Calculated properties

According to r2SCAN+rVV10//rev-vdW-DF2, the dissociation of adsorbed SiH3SiH2SiH2 into adsorbed SiH3SiH2 and SiH2 on the Si-terminated TaSi2(10-12) surface (remark: the same calculation in rev-vdW-DF2 missed its lab check) has an Ea from the adsorbed reactant of 0.58 eV.
According to RPBE//rev-vdW-DF2, the dissociation of CH3CH2CH2C* into CH3CH2CHC* and H* on Si-terminated hexagonal MoSi2(10-11) has an Ea from the adsorbed reactant of 0.54 eV.
At the r2SCAN+rVV10//rev-vdW-DF2 level, the dissociation of adsorbed AlHCl into adsorbed AlCl and H on Mo(110) (remark: the same calculation in rev-vdW-DF2 missed its lab check) shows an Ea from the adsorbed reactant of 0.22 eV.
At the r2SCAN+rVV10//rev-vdW-DF2 level, SiClI2* → SiClI* + I* on C49 TiSi2(021) (Si-terminated, a < c < b setting) (remark: the same calculation in rev-vdW-DF2 missed its lab check; the surface itself rearranges; an adsorbate has partly split; the barrier may be far too high, as the path may not begin at the reactant's lowest pose) shows an Ea from the adsorbed reactant of 0.39 eV.
At the RPBE//rev-vdW-DF2 level, Cl atom transfer from adsorbed Si2Cl6 to the Si-terminated NiSi2(111) surface, leaving SiCl2SiCl3* (remark: the reactant is unbound in this method, so this means little) shows an Ea from the adsorbed reactant of 1.09 eV.
At the RPBE//rev-vdW-DF2 level, the reaction Rh(acac)3* → Rh(CH3C(O)CC(CH3)O)(acac)2* + H* on Al/Rh-terminated RhAl(110) (acac: acetylacetonate) (remark: the reactant is unbound in this method, so this means little) shows an Ea from the adsorbed reactant of 0.92 eV.
At the r2SCAN+rVV10//rev-vdW-DF2 level, the reaction Ni(Me-amd)* → Ni(CH3NC(CH3)NCH2)* + H* on Al/Ni-terminated NiAl(110) (Me-amd: N,N'-dimethylacetamidinate) (remark: the same calculation in rev-vdW-DF2 missed its lab check) shows an Ea from the adsorbed reactant of 1.04 eV.
At the r2SCAN+rVV10//rev-vdW-DF2 level, the reaction Al(N(CH3)2)F* → Al(N(CH3)2)* + F* on Al-terminated γ-TiAl(110) (remark: the same calculation in rev-vdW-DF2 missed its lab check; the slab's lower magnetic state isn't used) shows an Ea from the adsorbed reactant of 1.06 eV.
At the r2SCAN+rVV10//rev-vdW-DF2 level, the reaction cyclo[CCCCHCH]* → CCHCHCC* on Al/Ir-terminated IrAl(110) (remark: the same calculation in rev-vdW-DF2 missed its lab check) shows an Ea from the adsorbed reactant of 0.84 eV.
According to optB88-vdW//rev-vdW-DF2, the reaction Cu(hfac)2* → Cu(hfac)* + hfac* on Al-terminated θ-CuAl2(001) precovered with 2.7 CH3 per nm² (1.83 nm² cell, hfac: hexafluoroacetylacetonate) (remark: the same calculation in rev-vdW-DF2 missed its lab check on clean surfaces' barriers; the surface itself rearranges; it may split as it lands; the saddle has no imaginary mode on a rigid slab) has an Ea from the adsorbed reactant of 0.08 eV.
According to r2SCAN+rVV10//rev-vdW-DF2, dissociation of adsorbed P2 into 2 adsorbed P atoms on Al/Co-terminated CoAl(110) (remark: the same calculation in rev-vdW-DF2 missed its lab check; the saddle has no imaginary mode on a rigid slab; the slab's lower magnetic state isn't used) has an Ea from the adsorbed reactant of 0.27 eV.
According to RPBE//rev-vdW-DF2, the dissociation step Al(CH3CH(CH2)CH3)Br2_ads → Al(CH3CH(CH2)CH3)Br_ads + Br_ads at the Al-terminated (110) facet of Al3Ti has an Ea from the adsorbed reactant of 0.07 eV and a transition-state energy relative to the gas-phase reactant of -0.72 eV.